With TPSS, we obtain for Hf1 Ta2 W3 (space group Amm2, #38) a calculated E_g of 0.00 eV.

With DFT (PBEsol), we obtain for B2 Ga1 P3 (space group P3m1, #156) (-0.8% (0001) biaxial strain) a calculated E_g of 0.00 eV.

Calculations on Bi1 O1 P1 Sr4 (space group I4mm, #107) with AM05 yield a calculated direct band gap of 1.048 eV.

With DFT (PBEsol), we obtain for ordered PdAl0.25Ga0.75 (space group Im-3m, #229) a bulk elastic modulus of 161 GPa.